DFT results

Formula & Space group & System & Theory & Remark & Result \\
\hline
hexagonal ordered Si₀.₅Ge₀.₅ & P6₃mc & V_Ge⁰ center (site 2 of 2), 32-atom cell, Ge-rich & PBE & doubtful: it includes the strain energy of another functional's geometry & E_f 2.06 eV \\
trigonal ordered GaSe₀.₇₅S₀.₂₅ & P3m1 & V_Se⁰ center (site 2 of 3), under +2% of biaxial strain in the (0001) plane, 32-atom cell & PBE+D3(BJ) & - & average outward relaxation of the first-neighbor shell around the defect -0.184 angstrom; greatest distance moved by any host atom 0.187 angstrom \\
orthorhombic GaAl₂PAs₂ & Imm2 & - & GFN1-xTB (tight binding) & - & volume per atom 22.0 Å3/atom \\
HfZrSi2 & Pmc21 & - & PBEsol & - & density of states within about 0.4 eV of the Fermi energy 0.291 states/eV per atom \\